According to PBEsol, In4YSc3N8 (P3m1) (-3% biaxial strain in the (11-20) plane) has a volume of 14.8 Å³ per atom.

According to LAK, TaNb2C3 (Immm) (-2.25% uniaxial strain along [001], other dimensions held) has a calculated band gap of 0.00 eV.

According to MACE-MPA-0 (machine-learned potential), CuAu-ordered AlAs<sub>2</sub>Ga has an energy relative to the R3m order of -0.644 meV/atom.

At the PBE level, orthorhombic CoCu<sub>2</sub>Ni (Pmm2, no. 25) (+1% axial strain in the [100] direction) (remark: doubtful) shows a uniaxial stress, positive in tension of 1.788 GPa.

According to SevenNet-l3i5 (machine-learned potential), trigonal AsBGaSb (P3m1, no. 156) (remark: doubtful: the cell is unstable against strain in DFT) has a shear modulus (Hill average) of 17.70 GPa, a Young's modulus (Hill average) of 48.34 GPa, an elastic constant C11 of 105.6 GPa, an elastic constant C12 of 60.59 GPa, an elastic constant C13 of 41.36 GPa and an elastic constant C33 of 67.53 GPa.

At the CHGNet 0.3.0 (machine-learned potential) level, orthorhombic Co<sub>3</sub>Fe (Pmm2, no. 25) ((001)-plane biaxial strain: -0.5%) shows an energy relative to the unstrained cell of 0.315 meV/atom and a mean in-plane stress, positive in tension of -0.804 GPa.

According to PBEsol, HgZnOS (P3m1) has a volume of 17.8 Å³ per atom.

According to PBE+D3(BJ), tetragonal GeLi<sub>2</sub>PbS<sub>4</sub> (I-4, no. 82) (at the lattice parameters of Li<sub>2</sub>PbGeSe<sub>4</sub>) has a hole mass (harmonic mean over directions) of 1.054 m_e.

At the PBEsol level, a sheet of Cd3Pb2SiCl18 shows an ionization potential of 7.64 eV.

According to rev-vdW-DF2, orthorhombic Br<sub>3</sub>Cl<sub>3</sub>Ru<sub>2</sub> (Amm2, no. 38) (+1% axial strain in the [100] direction) has a density of states within about 0.2 eV of the Fermi level of 0.744 states/eV per atom, an energy relative to the unstrained cell of 0.603 meV/atom and a uniaxial stress, positive in tension of 0.971 GPa.

At the PBEsol level, trigonal Hf<sub>3</sub>Se<sub>4</sub>Te<sub>2</sub> (P-3m1, no. 164) shows a density of states within about 0.2 eV of the Fermi level of 0.216 states/eV per atom.

At the PBE level, orthorhombic Hf<sub>2</sub>NbO<sub>8</sub>Zr (Pmm2, no. 25) ((001)-plane biaxial strain: -2%) shows a lattice constant a of 3.520 Å, a lattice constant b of 3.520 Å, a lattice constant c of 10.52 Å, a density of 8.529 g/cm³, a mean distance to the nearest neighbour of 2.040 Å and a shortest distance from O to its first shell of neighbours of 2.021 Å.

At the PBE level, monoclinic AlGaO<sub>3</sub> (Cm, no. 8) ((001)-plane biaxial strain: +0.75%) (remark: doubtful: it includes the strain energy of another functional's geometry) shows an energy relative to the unstrained cell of -2.358 meV/atom.

According to PBEsol, TaW (Cmmm) has a density of states within about 0.2 eV of the Fermi level of 0.710 states/eV per atom and a mean Fermi velocity of 6.705 10⁵ m/s.

At the PBEsol level, NaLiFe2Sb2 (P4mm) shows a net moment of 0.77 μB per atom.

According to GFN1-xTB (tight binding), Si3Ge2Sn (Imm2) (-1% biaxial strain in the (001) plane) has an energy relative to the unstrained cell of 1.616 meV/atom and a mean in-plane stress, positive in tension of -1.085 GPa.